- tetragonal Co4MoHf5 in No. 123, +1.5% shear strain between [100] and [001]: DFT (r2SCAN) mean distance to the nearest neighbour 2.744 Å, shortest distance from Hf to its first shell of neighbours 2.717 Å, longest distance from Hf to its first shell of neighbours 3.367 Å
- tetragonal ZnPt4Sc5 in No. 123: MACE-MPA-0 (machine-learned potential) (remark: without LO-TO splitting) highest zone-center phonon frequency 241 cm⁻¹
- orthorhombic Mn7CoB4 in No. 38, on the lattice of CoNi7B4: DFT (PBEsol) (remark: doubtful) mean distance to the nearest neighbour 2.083 Å, mean distance from the Mn site to its 15 nearest neighbours 2.440 Å
- orthorhombic NiPd4Co3 in No. 25: hybrid DFT (HSE06) density of states within about 0.2 eV of the Fermi level 0.387 states/eV per atom, spin polarisation near the Fermi level -48.17 %, largest spin moment on one atom 2.438 μB
- orthorhombic FeLa2Ge4 in No. 38: AM05+U net magnetic moment 0.23 μB per atom
- tetragonal Cr3Sr2As2O2 in No. 139, spins alternating (100) planes: DFT (PBEsol) density 5.880 g/cm³, mean distance to the nearest neighbour 2.329 Å
- C4H12P10S8 in P-1, at 2 GPa: r²SCAN+D3(BJ) lowest optical phonon at the zone centre (negative if imaginary) 57.84 cm⁻¹
- cubic Co5Ti in No. 216: SevenNet-l3i5 (machine-learned potential) formation energy -0.13 eV per atom
- monoclinic Sn3O4 in No. 14, +3% biaxial strain in the (100) plane: vdW-DF-cx theoretical smallest direct gap 2.324 eV
- monoclinic Al2Ga2NP3 in No. 8: hybrid DFT (HSE06) mean electron effective mass 0.33 electron masses
- orthorhombic Au5Pt3 in No. 65: DFT (r2SCAN) volume 16.7 Å³ per atom
- tetragonal Ni2HfY in No. 123: DFT-LDA density of states within about 0.2 eV of the Fermi level 0.820 states/eV per atom, mean Fermi velocity 3.876 10⁵ m/s
- tetragonal NiIr8 in No. 139, +1.5% uniaxial strain along [100], other dimensions held: PET-OMat-S (machine-learned potential) energy relative to the unstrained cell 5.382 meV/atom, uniaxial stress, positive in tension 7.850 GPa
- monoclinic AlIn2TeSe2 in No. 8, -1% biaxial strain in the (001) plane: HSE06+D3 volume 30.1 Å³ per atom
- tetragonal Mo7Nb in No. 123, +1.2% shear strain between [100] and [001]: DFT (r2SCAN) theoretical band gap 0.00 eV
- orthorhombic Cs3SbO4 in No. 44: hybrid DFT (HSE06) theoretical smallest direct gap 4.395 eV
- monoclinic PtVS2Se2 in No. 6: rev-vdW-DF2 density of states within about 0.4 eV of the Fermi level 0.460 states/eV per atom, spin polarisation near the Fermi level 22.74 %, largest spin moment on one atom 1.126 μB
- W2Fe3Sb in P63/mmc: PET-OMat-S (machine-learned potential) elastic constant C44 65.80 GPa, Poisson's ratio (Hill average) 0.334, longitudinal speed of sound in a polycrystal 4.869 km/s, transverse speed of sound in a polycrystal 2.429 km/s, elastic Debye temperature 338.2 K
- monoclinic C6F4Cl2 in No. 14: r²SCAN+D3(BJ) density 2.001 g/cm³, mean distance to the nearest neighbour 1.402 Å, lattice constant a 7.928 Å, lattice constant b 4.488 Å, lattice constant c 10.88 Å, β of the conventional cell 110.2 °
- L12 Co3Pt, -2.4% biaxial strain in the (110) plane: TM net magnetic moment 1.40 μB per atom
- tetragonal Hf2SnPb3O9 in No. 123, at 1.5 GPa: DFT (PBEsol) (remark: doubtful) hole mass (harmonic mean over directions) 1.662 m_e
- CoNiCl6 in P-31m, +2% uniaxial strain along [0001]: r²SCAN+rVV10 (remark: doubtful: the average over energy may be far from the value at the Fermi level itself, and can even change the other way) density of states within about 0.2 eV of the Fermi level 0.473 states/eV per atom
- tetragonal CoV2 in No. 140: DFT (PBEsol) volume 12.2 Å³ per atom
- Sn3Cd3Se5Te in P3m1, on the lattice of Sn3Ge3Se5Te: hybrid DFT (HSE06) theoretical band gap 0.00 eV
- trigonal GaIn3PAs3 in No. 156: DFT (r2SCAN) volume 26.4 Å³ per atom
- tetragonal Cu2SrO2 in No. 141, +0.75% uniaxial strain along [110]: hybrid DFT (HSE06) volume 14.9 Å³ per atom
- orthorhombic NiGe3S4 in No. 47: SevenNet-0 (machine-learned potential) volume 18.2 Å³ per atom
- rhombohedral AuCa2O2Cl in No. 166, +1% biaxial strain in the (0001) plane: DFT (PBEsol) energy relative to the unstrained cell 1.251 meV/atom, mean in-plane stress, positive in tension 1.235 GPa
- orthorhombic Ga2B2N3As in No. 44, on the lattice of Al2B2N3As: hybrid DFT (HSE06) theoretical band gap 2.34 eV
- Bi2YS4Cl in C2/m: LAK (remark: doubtful: it includes the strain energy of another functional's geometry) formation energy -1.19 eV per atom
- orthorhombic AlIr6Zn5 in No. 71: r²SCAN+SOC volume 13.5 Å³ per atom
- orthorhombic Bi2SnBa in No. 63: PET-MAD-S 1.6 (machine-learned potential) volume 35.4 Å³ per atom